DFT results

θ-Al2O3 (space group C2/m), Mg on Al's site, charge 0, spin 1/2, on the Al site with 6 O at a mean 1.93 Å, about C1 symmetry, nucleus: O with 2 Al at 1.72 to 1.73 Å and 1 Mg at 1.96 Å, 2.85 Å from the atom with the most spin
functional: HSE06
remark: HSE06, which gave the structure, may spread the hole too far
smallest-magnitude principal value of the ¹⁷O hyperfine tensor: 0.62 MHz
¹⁷O A-tensor eigenvalue of intermediate magnitude: 0.73 MHz
principal component of A(¹⁷O) with the largest absolute value: -17.5 MHz
core contribution to the ¹⁷O Fermi contact term: 4.80 MHz

4-atom cobalt cluster supported on β-Si₃N₄(101̄0) bearing 4.5 NH₂ and 4.5 NH per square nanometre, lowest-energy isomer identified, without surface reaction
functional: r²SCAN+rVV10
remark: this method missed its lab check; an atom lies within the surface
Eb = (E_slab + n E_atom − E_cluster/slab)/n: 2.65 eV
fragmentation energy into adsorbed clusters of 2 and 2 atoms: 2.26 eV